When calcium replacing silicon in 4H-silicon carbide [P63mc] (4H polytype, charge +1, spin 3/2, on the quasi-cubic site of Si, about Cs symmetry, nucleus: Si with 4 C at 1.83 to 1.89 Å, 3.85 Å from the atom with the most spin, mean of 4 alike) is calculated with r2SCAN on HSE06 geometries (remark: a state with opposed spins is lower; the ground state is unsure; the isotropic part lacks core polarization), the isotropic ²⁹Si hyperfine coupling a is 6.96 MHz and the axial ²⁹Si hyperfine coupling b (A∥ = a + 2b) is -0.21 MHz.